MgO [Fm-3m], substitutional Ti on the Mg site paired with substitutional Sc on the Mg site (Ti(Mg)–Sc(Mg)), charge +1, spin 1, about C2v symmetry, nucleus: O with 6 Mg at 2.08 to 2.11 Å, 4.7 Å from the atom with the most spin, mean of 2 alike
functional: r2SCAN on HSE06 geometries
remark: in a test radical the isotropic part was over 25% off the all-electron value
isotropic ¹⁷O hyperfine coupling a: -0.57 MHz
axial ¹⁷O hyperfine coupling b (A∥ = a + 2b): -0.15 MHz

the transition state of the gas-phase reaction MoH2Cp2 + Si(OH)(CH3)(OSiH3)2 → MoH(OSi(CH3)(OSiH3)2)Cp2 + H2, singlet path; second reactant: a molecular model of a silanol beside a methyl; surface modeled: a low-k organosilicate
functional: ωB97X-D3(BJ)
magnitude of the imaginary frequency: 622 cm-1
Mo-H distance (additional bond between the two reactants): 2.36 Å
Mo-H Mayer bond order (additional bond between the two reactants): 0.19
total Hirshfeld charge on the first reactant's atoms: 0.59 e

gaseous PtMe3(NH2)⁺, doublet, cation of: amidotrimethylplatinum
functional: ωB97X-D3(BJ)
Hirshfeld spin population on the amido ligand: 0.84

Ge(111), with one H on each top Ge atom, etch step (*Ge)SiCl3 + Cl(g) → *Ge• + SiCl4(g) (Cl• breaking the last Si-Ge back bond, from the Si side), 1.25 nm² cell
functional: rev-vdW-DF2//r2SCAN+rVV10
remark: not checked against measurements; its electronic state is in doubt
desorption energy of the gaseous product: 0.26 eV